{"formula": "GaN", "case": "F substitutional on N adjacent to a F substitutional on N, charge +1, spin 1/2, about C1 symmetry, nucleus: Ga with 3 N at 1.97 to 1.99 Å and 1 Ga at 2.51 Å, 3.13 Å from the atom with the most spin", "xc": "DFT-HSE06", "remark": "this charge is never the stable one; the isotropic part lacks core polarization", "gallium-69 contact hyperfine constant [MHz]": 80.6, "dipolar hyperfine coupling T(⁶⁹Ga) (A∥ = A_iso + 2T) [MHz]": 21.1}